Calculated properties

- gaseous SnCl2(OH)2, name: dichlorodihydroxotin: G0W0@ωB97X-D3(BJ)//ωB97X-D3(BJ) (remark: not checked against measurements) ionization energy of occupied level 8, counted from the highest, degenerate levels grouped 17.0 eV, ionization energy of occupied level 9, counted from the highest, degenerate levels grouped 18.7 eV, ionization energy of occupied level 10, counted from the highest, degenerate levels grouped 25.5 eV, ionization energy of occupied level 11, counted from the highest, degenerate levels grouped 31.2 eV
- gaseous [MgF2]2, name: magnesium difluoride dimer: G0W0@ωB97X-D3(BJ)//ωB97X-D3(BJ) (remark: not checked against measurements) ionization energy of occupied level 8, counted from the highest, degenerate levels grouped 37.3 eV